DFT results

compound, symmetry, method, average electron effective mass [m₀]
Ba3SiS5, I4/mcm, mBEEF, 1.56
Cs₂LiAlCl₆, No. 164, r2SCAN-L, 0.64
MgPbS₂, No. 186, r2SCAN+rVV10+SOC, 0.47
BeZn₃SeTe₃, No. 160, DFT (PBEsol), 0.16